First-principles data

Formula & Space group & Case & Method & Distance between Hg and its closest neighboring atom at the core, charge 0 [Å] & Löwdin atomic charge of Hg at the dislocation core (defect charge state 0) [e] & Distance r from the core center, most stable site, charge state 0 [Å] & Percentage excess in Voronoi volume, in the pristine core, at its preferred site in charge state 0 [%] \\
\hline
ZnO (zinc oxide) & No. 186 & mercury on the zinc sublattice at a threading mixed dislocation with b = 1/3⟨11-23⟩, 1/3⟨11-23⟩(1-100) slip system, dislocation line along [0001], lowest-energy core configuration found, 1 defect per 10.4 Å of dislocation length & r2SCAN meta-GGA & 2.17 & 1.24 & 4.8 & 7.2 \\